{"compound": "V_O–H complex near the m-HfO2(001)/a-SiO2 interface", "system": "within monoclinic HfO2, 0.5 Å away from interface no. 2", "method": "r²SCAN", "remark": "one site in one model; not checked against measurements", "binding energy (positive if bound) relative to interstitial H 3.2 Å into the amorphous SiO2 (Fermi level at the CBM of monoclinic HfO2) [eV]": 1.41}